{"formula": "Ag", "sg": "Fm-3m", "case": "substitutional cobalt (Co(Ag))", "xc": "GGA-PBEsol", "local magnetic moment of the Co defect atom along the cell's [μB]": 1.72}
{"formula": "Cu", "sg": "Fm-3m", "case": "Co on Cu's site", "xc": "GGA-PBEsol", "local magnetic moment of the Co defect atom along the cell's [μB]": 1.19}
{"formula": "VSi₂", "sg": "P6₂22", "case": "cobalt atom occupying a silicon lattice site (Co(Si))", "xc": "GGA-PBEsol", "remark": "it's magnetic in only some functionals", "local magnetic moment of the Co defect atom along the cell's [μB]": 0.00}
{"formula": "Al₃Sc", "sg": "Pm-3m", "case": "cobalt atom occupying an aluminum lattice site (Co(Al))", "xc": "GGA-PBEsol", "remark": "it's magnetic in only some functionals", "local magnetic moment of the Co defect atom along the cell's [μB]": 0.00}
{"formula": "Al3Zr", "sg": "I4/mmm", "case": "Co on Al's site, the 4c Al site, D023 structure", "xc": "RPBE", "local magnetic moment of the Co defect atom along the cell's [μB]": 1.17}
{"formula": "MoSi₂", "sg": "I4/mmm", "case": "cobalt atom occupying a molybdenum lattice site (Co(Mo))", "xc": "GGA-PBEsol", "remark": "it's magnetic in only some functionals", "local magnetic moment of the Co defect atom along the cell's [μB]": 0.00}
{"formula": "NiAl", "sg": "Pm-3m", "case": "cobalt atom occupying a nickel lattice site (Co(Ni))", "xc": "RPBE", "remark": "it's magnetic in only some functionals", "local magnetic moment of the Co defect atom along the cell's [μB]": 0.00}
{"formula": "Mo₃Si", "sg": "Pm-3n", "case": "cobalt atom occupying a molybdenum lattice site (Co(Mo))", "xc": "RPBE", "remark": "it's magnetic in only some functionals", "local magnetic moment of the Co defect atom along the cell's [μB]": 0.00}
{"formula": "CuAl", "sg": "C2/m", "case": "Co on Al's site, the 4i Al site whose nearest neighbor is Cu at 2.50 Å, cell with β = 125°", "xc": "GGA-PBEsol", "local magnetic moment of the Co defect atom along the cell's [μB]": 1.30}
{"formula": "Ir", "sg": "Fm-3m", "case": "substitutional cobalt (Co(Ir))", "xc": "GGA-PBEsol", "local magnetic moment of the Co defect atom along the cell's [μB]": 1.21}
{"formula": "TaSi₂", "sg": "P6₂22", "case": "cobalt atom occupying a silicon lattice site (Co(Si))", "xc": "RPBE", "remark": "it's magnetic in only some functionals", "local magnetic moment of the Co defect atom along the cell's [μB]": 0.76}
{"formula": "NbSi₂", "sg": "P6₂22", "case": "cobalt atom occupying a niobium lattice site (Co(Nb))", "xc": "GGA-PBEsol", "remark": "it's magnetic in only some functionals", "local magnetic moment of the Co defect atom along the cell's [μB]": 0.00}
{"formula": "WSi₂", "sg": "I4/mmm", "case": "cobalt atom occupying a silicon lattice site (Co(Si))", "xc": "RPBE", "local magnetic moment of the Co defect atom along the cell's [μB]": 1.35}
{"formula": "Al₃Ti", "sg": "I4/mmm", "case": "cobalt atom occupying a titanium lattice site (Co(Ti)), tetragonal D0_22-ordered, space group I4/mmm (No. 139)", "xc": "GGA-PBEsol", "remark": "it's magnetic in only some functionals", "local magnetic moment of the Co defect atom along the cell's [μB]": 0.00}
{"formula": "Ru₂Al₃", "sg": "I4/mmm", "case": "cobalt atom occupying an aluminum lattice site (Co(Al)), Al (2a) site", "xc": "RPBE", "remark": "it's magnetic in only some functionals", "local magnetic moment of the Co defect atom along the cell's [μB]": 1.75}
{"formula": "RhSi", "sg": "Pnma", "case": "cobalt atom occupying a silicon lattice site (Co(Si))", "xc": "RPBE", "local magnetic moment of the Co defect atom along the cell's [μB]": 1.95}